DFT results

At the r2SCAN level, a Zn atom (with a share of the trapped electrons; neighbours O at 2.00, 2.07 and 2.14 Å; nearest metal Ga at 2.55 Å; 1.75 Å from the defect) at an O vacancy (charge 0; the missing O was bonded to 1 Ga and 2 Zn; nearest metals Ga at 1.6 Å, Zn at 1.7 Å, Zn at 2.1 Å, Zn at 2.9 Å and Ga at 3.0 Å) in low-density a-InGaZnO4 model with ρ = 5.24 g·cm⁻³ (remark: such values missed their lab check; a learned potential made the glass; includes a lasting rearrangement of the glass) shows a ⁶⁷Zn NMR quadrupolar coupling parameter C_Q of 19.8 MHz and an asymmetry parameter η of the electric field gradient tensor of 0.70.